the learned potential PET-OMATPES, at its own relaxed structure and not DFT's gives Ba12Sr5CuU6O36 in P-1 a formation energy from a machine learning potential at its own optimized geometries of -3.274 eV/atom and a machine-learned force field energy above the hull of competing phases at MLFF-optimised geometries of 21 meV atom⁻¹.